First-principles data

* HfTiN2 [P4/nmm], C substituting for N (next to 5 Hf and 1 Ti), 25% C: revPBE+SOC DOS near E_F (about ±0.4 eV) 0.351 states/eV per atom
* TiAl3O6 [R3]: PBEsol DOS near E_F (about ±0.4 eV) 0.337 states/eV per atom, spin polarization P close to the Fermi level 97.61 %, largest single-site spin moment (m_max) 0.664 μ_B, ΔH_mix relative to Al2O3 (R-3c) and Ti2O3 (R-3c) 102.2 meV atom⁻¹
* Ti3Ta3Al2C4 [P3m1], Ge_{Al} defect (next to 6 Al and 6 Ta), 1/8 substitution: PBE DOS near E_F (about ±0.4 eV) 0.332 states/eV per atom
* NiAgCu2 [P21/m], Li substituting for Cu (next to 9 Cu and 3 Ni), 6.25% Li: r2SCAN DOS near E_F (about ±0.4 eV) 0.561 states/eV per atom
* AuIn2 [Fm-3m]: AM05+SOC DOS near E_F (about ±0.4 eV) 0.343 states/eV per atom
* Sn4C3Ge [R3m], C_{i}× defect, supercell size: 32 atoms: rev-vdW-DF2 DOS near E_F (about ±0.4 eV) 0.167 states/eV per atom
* fluorite-type Al2Cu [Fm-3m], Ge_{Al} defect, dopant: Ge, 25%: PBEsol DOS near E_F (about ±0.4 eV) 0.268 states/eV per atom
* Ta2CN [P3m1], under -3% of biaxial strain in the (0001) plane: PBE DOS near E_F (about ±0.4 eV) 0.521 states/eV per atom